Calculated properties

With r2SCAN with HSE06 band edges, we obtain for Ti_Nb in ilmenite-type LN (at the chemical potential limit most favorable to the defect) a formation energy for E_F in the middle of the band gap of 0.51 eV.